Simulation summary

We ran r2SCAN on the (01-12) surface plane of Mo2Al4O9 (#165) and found that its ionization potential is 4.53 eV.